First-principles data

| crystal | space group | system | theory | average O–Si bond length over 3 bonds to the defect O [Å] | total magnetic moment (spin contribution) [Bohr magnetons] |
|---|---|---|---|---|---|
| Si$_2$N$_2$O | Cmc2$_1$ | O antisite on the N site ($\mathrm{O_{N}}$), charge +1, C1 symmetry | r²SCAN | 1.784 | 0 |